Calculations on RbYTe2 (P63/mmc) (at 300 K) with r²SCAN+rVV10 yield a lattice thermal conductivity of 2.7 W/(m K), an isotopically pure lattice thermal conductivity of 2.8 W/(m K), a lattice thermal conductivity in 100 nm grains of 2.0 W/(m K), a lattice thermal diffusivity of 2.5 mm²/s, an isochoric heat capacity of 1.10 MJ/(m³ K) and a heat capacity weighted anharmonic linewidth percent of frequency of 1.4.
Calculations on HfZr2Pd4Sb4 (I-42m) with r²SCAN + spin-orbit coupling (remark: The undoped crystal's own electrons and holes change the coefficient by 10 μV/K or more up to 10¹⁸ per cm³ at 600 K and up to 10¹⁹ at 900 K, and the second set's often at heavier doping and lower temperature too. Those values hang on the gap, and on giving electrons and holes the same relaxation time. HSE06 gives these bands a gap of 0.77 eV) yield a undoped Seebeck coefficient (600 K) of -56 μV/K and a undoped Seebeck coefficient (900 K) of -56 μV/K.